[r2SCAN+rVV10] AgInGeSe₄ (space group I4̄), at a temperature of 300 K: median free path (heat carriers) = 49 nm, median speed (heat carriers) = 1.4 km/s, median lifetime (heat carriers) = 28 ps
[r2SCAN+U] ZnNiF₄ (space group Cmmm), at a temperature of 300 K: lattice thermal conductivity = 11 W/(m K), isotopically pure lattice thermal conductivity = 11 W/(m K), lattice thermal conductivity in 100 nm grains = 8.2 W/(m K), lattice thermal diffusivity = 3.4 mm²/s, isochoric heat capacity = 3.11 MJ/(m³ K), heat capacity weighted anharmonic linewidth percent of frequency = 2.1
[HSE06 + SOC] YAgOTe (space group P4/nmm), holes in the valence band: Seebeck coefficient at 600 K (doping 1e+18 per cm³) = 626 μV/K, Seebeck coefficient at 600 K (doping 1e+19 per cm³) = 432 μV/K, Seebeck coefficient at 600 K (doping 1e+20 per cm³) = 264 μV/K, Seebeck coefficient at 600 K (doping 1e+21 per cm³) = 118 μV/K
[DFT (r2SCAN)] Ba₃Sn₂ (space group P4₃2₁2): electronic permittivity = 18.8, ionic permittivity = 9.07, refractive index = 4.34, birefringence = 0.038, reflectance below the gap = 0.391, electronic polarisability = 41.1 Å³ per formula unit
[DFT (r2SCAN)] NdSF (space group P4/nmm): mean longitudinal polar phonon = 43 meV
[r2SCAN + SOC] Sr2CaIn2As4 (space group C2/m) (remark: The undoped crystal's own electrons and holes change the coefficient by 10 μV/K or more up to 10¹⁸ per cm³ at 600 K and up to 10¹⁹ at 900 K, and the second set's often at heavier doping and lower temperature too. Those values, of which some even have their sign reversed, hang on the gap, and on giving electrons and holes the same relaxation time. r2SCAN usually makes a gap too narrow. HSE06 gives these bands a gap of 0.73 eV): undoped carriers of each sign (300 K) = 2e+15 per cm³, undoped carriers of each sign (600 K) = 5.3e+17 per cm³, undoped carriers of each sign (900 K) = 4.8e+18 per cm³
[DFT (r2SCAN)] epsilon-In₂S₃: electron Frohlich coupling = 0.464, electron polaron binding = 17 meV, electron polaron mass = 0.11 m_e, hole Frohlich coupling = 1.34, hole polaron binding = 48 meV, hole polaron mass = 1.0 m_e
[DFT (r2SCAN)] RhF₄ (space group Fdd2), at a temperature of 300 K: median speed (heat carriers along the best direction) = 2.2 km/s, median lifetime (heat carriers along the best direction) = 13 ps
[DFT (r2SCAN)] alpha-BeSO₄ (remark: signs depend on the cell's orientation): electrons' part of the Pockels coefficient (r63) = -0.48 pm/V, electrons' part of the Pockels coefficient (r41) = -0.48 pm/V, electrons' part of the Pockels coefficient (r13) = -0.10 pm/V, electrons' part of the Pockels coefficient (r51) = -0.10 pm/V
[HSE06 + SOC] orthorhombic Sr₂SiO₄, conduction-band electrons: Seebeck coefficient at 300 K (doping 1e+18 per cm³) = -385 μV/K, Seebeck coefficient at 300 K (doping 1e+19 per cm³) = -196 μV/K, Seebeck coefficient at 300 K (doping 1e+20 per cm³) = -60 μV/K
[r2SCAN + SOC] 2H-MoSeS, conduction-band electrons (remark: The undoped crystal's own electrons and holes change the coefficient by 10 μV/K or more up to 10¹⁸ per cm³ at 900 K, and the second set's often at heavier doping and lower temperature too. Those values hang on the gap, and on giving electrons and holes the same relaxation time. r2SCAN usually makes a gap too narrow. HSE06 gives these bands a gap of 1.35 eV): highest power factor over relaxation time (300 K) = 30 ×10¹⁰ W/(m K² s), highest power factor over relaxation time (600 K) = 72 ×10¹⁰ W/(m K² s), highest power factor over relaxation time (900 K) = 100 ×10¹⁰ W/(m K² s)
[DFT (r2SCAN)] AgHg₄F₁₀ (space group C2/m) (remark: has imaginary modes; without LO-TO splitting): highest zone-center phonon = 450 cm⁻¹
[HSE06 + SOC] LaAgOTe (space group P4/nmm), holes in the valence band: Seebeck coefficient at 600 K (doping 1e+18 per cm³) = 522 μV/K, Seebeck coefficient at 600 K (doping 1e+19 per cm³) = 328 μV/K, Seebeck coefficient at 600 K (doping 1e+20 per cm³) = 161 μV/K, Seebeck coefficient at 600 K (doping 1e+21 per cm³) = 66 μV/K
[r2SCAN + SOC] KCuO (space group I4/mmm), electrons: Seebeck coefficient at 300 K (doping 1e+18 per cm³) = -522 μV/K, Seebeck coefficient at 300 K (doping 1e+19 per cm³) = -329 μV/K, Seebeck coefficient at 300 K (doping 1e+20 per cm³) = -161 μV/K, Seebeck coefficient at 300 K (doping 1e+21 per cm³) = -40 μV/K
[DFT (r2SCAN)] CaZn2F6 (space group P-31m), at 300 K: frequency below which heat is carried (50%) = 63 cm-1, frequency below which heat is carried (90%) = 192 cm-1
[r2SCAN+rVV10 and r2SCAN] AgCuGa₂Te₂Se₂ (space group C2): strongest infrared line = 219 cm-1, strongest infrared line's intensity = 226 km/mol, total infrared intensity = 1159 km/mol, highest polar longitudinal frequency = 243 cm-1
[DFT (r2SCAN)] NbNiGa (space group F4̄3m), at a temperature of 600 K: frequency below which heat is carried (50%) = 117 cm-1, frequency below which heat is carried (90%) = 205 cm-1
[r2SCAN+rVV10] YVSe4 (space group P-1): isochoric specific heat at 298 K = 0.306 J/(g K)
[r2SCAN + SOC] Rb3(B12H12)Br (space group R-3m), electrons: highest power factor over relaxation time (300 K) = 2.7 ×10¹⁰ W/(m K² s), highest power factor over relaxation time (600 K) = 9.2 ×10¹⁰ W/(m K² s), highest power factor over relaxation time (900 K) = 19 ×10¹⁰ W/(m K² s)
[DFT (r2SCAN)] Ag4HgGe2S7 (space group Cc) (remark: signs depend on the cell's orientation): Pockels coefficient (r42) = 1.85 pm/V, Pockels coefficient (r11) = -1.73 pm/V, Pockels coefficient (r53) = -1.63 pm/V, Pockels coefficient (r31) = -0.66 pm/V
[DFT (r2SCAN)] K₂Ca₃Si₃O₁₀ (space group C2/c): rms displacement along one axis at 298 K (K) = 0.104 Å, rms displacement along one axis at 298 K (Ca) = 0.088 Å, rms displacement along one axis at 298 K (Si) = 0.069 Å, rms displacement along one axis at 298 K (O) = 0.100 Å
[HSE06 + SOC] LiBaGe₂ (space group Pnma), holes in the valence band: Seebeck coefficient at 600 K (doping 1e+18 per cm³) = 1 μV/K, Seebeck coefficient at 600 K (doping 1e+19 per cm³) = 1 μV/K, Seebeck coefficient at 600 K (doping 1e+20 per cm³) = 1 μV/K, Seebeck coefficient at 600 K (doping 1e+21 per cm³) = -1 μV/K
[r2SCAN+rVV10] NaSnP (space group P6₃mc), at a temperature of 600 K: lattice thermal conductivity within one 100 nm grain (a) = 1.9 W/(m K), lattice thermal conductivity within one 100 nm grain (b) = 1.9 W/(m K), lattice thermal conductivity within one 100 nm grain (c) = 0.61 W/(m K)
[DFT (r2SCAN)] ZnCN₂ (space group I4̄2d): rms displacement along one axis at 298 K (Zn) = 0.103 Å, rms displacement along one axis at 298 K (C) = 0.100 Å, rms displacement along one axis at 298 K (N) = 0.116 Å